DFT results

compound & symmetry & functional & result \\
\hline
Ruddlesden-Popper Mn2K3F7 & - & r2SCAN+U and HSE06 & frequency ω of the strongest infrared-active mode 425 cm-1; intensity of the strongest infrared line 769 km/mol; sum of IR intensities 2437 km/mol; frequency of the highest polar LO mode 496 cm-1 \\
hexagonal Mn2Ge & P63/mmc & r2SCAN & percentage change in lattice constant a for a volume change of 1% 0.30; axial strain ε_c (%) at a volume strain of 1% 0.40 \\
monoclinic beryllium diphosphide (BeP2) & P21/c & r2SCAN & calculated minimum direct band gap 1.27 eV \\
cubic Sn2Ca6NF & Fm-3m & HSE06 + spin-orbit coupling & intrinsic electron or hole concentration at 300 K 2.3e+14 cm^-3; intrinsic electron or hole concentration at 600 K 1.1e+17 cm^-3; intrinsic electron or hole concentration at 900 K 1.2e+18 cm^-3 \\